Calculated properties

Task: estimate the r²SCAN result for the 36 Ga atoms in amorphous In-Ga-Zn-O (In:Ga:Zn = 2:3:1) (quenched structure 6, no defects) (remark: not checked against measurements; a learned potential made the glass).
Answer: standard deviation of per-atom Ga 1s binding-energy shifts in the initial-state approximation 0.26 eV, lowest initial-state Ga 1s BE shift relative to the site average -0.46 eV and max. initial-state Ga 1s BE shift (vs. the mean of these Ga atoms) 0.50 eV

Task: estimate the r²SCAN result for the 18 Ga atoms in amorphous ternary oxide containing indium and gallium in a mole ratio of 3 to 1 (quenched structure 7, no defects) (remark: not checked against measurements; a learned potential made the glass).
Answer: standard deviation of per-atom Ga 1s binding-energy shifts in the initial-state approximation 0.25 eV, lowest initial-state Ga 1s BE shift relative to the site average -0.41 eV and max. initial-state Ga 1s BE shift (vs. the mean of these Ga atoms) 0.46 eV